transition-state theory on rev-vdW-DF2//r²SCAN+rVV10 gives the etch step (*O)3Si(CF3) + H2O(g) → (*O)3Si(OH) + CHF3(g) (H2O replacing CF3) on hydroxylated (101) face of α-cristobalite (SiO₂) bearing 4.9 Q³ silanols per nm² (1.63 nm² surface cell) (remark: r2SCAN+rVV10 missed its lab check on barriers; a higher saddle may lie on the way) a log10 of the reaction rate per free site in s⁻¹ from the gas phase at 1 Torr and 25 °C of -14.9, a log10 of the reaction rate per free site in s⁻¹ from the gas phase at 1 Torr and 250 °C of -7.8, a log10 of the reaction rate per free site in s⁻¹ from the gas phase at 1 Torr and 600 °C of -3.9, a log base 10 of the per-second reaction rate constant of the adsorbed species at 25 °C of -12.5, a log base 10 of the per-second reaction rate constant of the adsorbed species at 250 °C of -2.2 and a log base 10 of the per-second reaction rate constant of the adsorbed species at 600 °C of 3.3.

transition-state theory on HSE06-D3(BJ)//r²SCAN+rVV10 gives the etch step (*Si)2(*SiCl)SiCl + HCl(g) → (*Si)2SiCl2 + *SiHCl (HCl breaking the Si-Si dimer bond; biaxially strained by +2%) on (2×1)-reconstructed Si(100) surface with each dimer atom capped by a single Cl (1.23 nm² surface cell) (remark: r2SCAN+rVV10 missed its lab check on barriers; a lower path may exist) a log10 of the reaction rate per free site in s⁻¹ from the gas phase at 1 Torr and 25 °C of -23.8, a log10 of the reaction rate per free site in s⁻¹ from the gas phase at 1 Torr and 250 °C of -12.4, a log10 of the reaction rate per free site in s⁻¹ from the gas phase at 1 Torr and 600 °C of -6.3, a log base 10 of the per-second reaction rate constant of the adsorbed species at 25 °C of -18.0 and a log base 10 of the per-second reaction rate constant of the adsorbed species at 250 °C of -5.8.